DFT results

Q: What does optB86b-vdW give for ordered Mg₀.₁₂₅Cd₀.₇₅Hg₀.₁₂₅Te [#1]?
A: The computed largest eigenvalue gap in the neighborhood of the Fermi level is 0.505 eV and the computed E_LUMO − E_HOMO is 0.505 eV.

Q: What does DFT-HSE06 give for Se_S in CaCu₂GeS₄ [#121] (1 in every 16 substituted)?
A: The computed largest eigenvalue gap in the neighborhood of the Fermi level is 2.350 eV and the computed E_LUMO − E_HOMO is 2.350 eV.